DFT results

formula  system  functional  remark  frozen-atom removal energy (to take neutral SiH2 far away with every atom frozen) [eV]
hydrogen-terminated silicon (111) surface (one H per topmost atom) after uptake of 1.7 HCl per square nanometer  recoil ejection of SiH2 from the surface, recoil group: whole SiH2, direction: outward normal, Si-Si bonds to surface: 2, depth of group's Si below highest atom: 0.93 Å, cell: 1.15 nm², temperature: 0 K  r2SCAN+rVV10 on r2SCAN geometries  the same calculation in r2SCAN missed its lab check on differences between elements' cohesive energies  5.07